Calculated properties

BSe (P-3m1), sheet, 3 layers | EV93 | CBM depth below vacuum 2.28 eV
(11-20) TiWSiC3 surface (P3m1, no. 156), 4.7 Å film | HSE06 | IP 4.52 eV
Sn2La9Mg (P4/mmm, no. 123), neutral lanthanum interstitial, 24-atom cell | PBEsol | density of states N(E) averaged over approximately EF ± 0.4 eV 1.132 states/eV per atom
(101) Fe2BaSi2 surface (I4/mmm, no. 139), 7.6 Å film | PET-OMat-S (machine-learned potential) | γ_surf 0.91 J/m²